DFT results

When P(As) in a sheet of SnAsTe₃ (1/7 substitution) is calculated with r2SCAN+SOC (remark: doubtful: it includes the strain energy of another functional's geometry), the substitutional energy is 0.3 eV.
When Ba4Pb2Bi5 (P2/m) is calculated with PET-OMat-S (machine-learned potential), the Debye temperature (elastic) is 120.2 K.
We ran HISS on a PdRhHf₄(100) slab (#65) (d_slab = 9.2 Å) and found that its E_vac − EF is 4.0 eV.
When a (100)-oriented surface of dicalcium cuprate (Ca₂CuO₃) (#71) (d_slab = 9.7 Å) is calculated with PBEsol+U, the E_vac − EF is 3.1 eV.
We ran HSE06 on AuAgRb₂H₆ (#139) and found that its unit-cell parameter a is 6.089 Å, its c lattice constant is 9.232 Å, its ρ_calc is 4.675 g/cm3, its average distance from each atom to its closest neighbor is 1.954 Å and its separation of the closest pair of atoms is 1.640 Å.
When V(S)⁰ (site 6 of 6) in HgCd₇S₆Te₂ (#156) (48-atom supercell, elemental reference states) is calculated with PET-OMat-S (machine-learned potential), the E_f is 2.0 eV.
When CuI₃ (#2) is calculated with LDA, the density of electronic states g(E) within roughly 0.4 eV on either side of the Fermi level is 0.632 states/eV per atom.
We ran HSE06 on Sr(Ca) in Al₃CaGe (#1) (1/5 substitution) and found that its substitutional energy is -0.2 eV.